Calculated properties

Compound  Case  Theory  WF [eV]
MgY4In3  (100) film, about 10 Å thick ({110} on the underlying cubic axes), with Hg for the outermost In  r²SCAN  3.56